Within r2SCAN+U+rVV10, Cs$_{2}$CuZnCl$_{6}$ (No. 139) is found to have a field gradient Vzz (Cs) of -0.46 ×10²¹ V/m², a field gradient's asymmetry (Cs) of 0.02, a quadrupole coupling size (Cs) of 0.039 MHz, a highest NQR line (Cs) of 0.008 MHz, a field gradient Vzz (Cu) of -11.8 ×10²¹ V/m² and a field gradient's asymmetry (Cu) of 0.00.
Within r²SCAN, ZrTi$_{3}$Sb$_{2}$P$_{2}$ (No. 156) is found to have a colour CIELAB (L*) of 73, a colour CIELAB (a*) of 3, a colour CIELAB (b*) of -2 and a colour CIELAB (C*) of 3.